DFT results

When diffusion of the pair of substitutional Ag and a vacancy on Ru sites along the Σ3 (112)[11̄0] symmetric tilt grain boundary in CsCl-type RuAl is calculated with PBEsol (remark: not checked against measurements), the segregation energy from the same defect in bulk RuAl (negative if bound) is -0.71 eV.
When diffusion of the interstitial H along the coincidence interface of RuAl(110) with Ta-terminated WC-type TaN(0001) (matched at 6:10 surface cells, rotated by 24.7°, TaN strained by 1.6% and -0.5%) is calculated with PBEsol (remark: the same calculation in r2SCAN missed its lab check; an idealized interface), the segregation energy from the same defect in bulk RuAl (negative if bound) is -0.42 eV.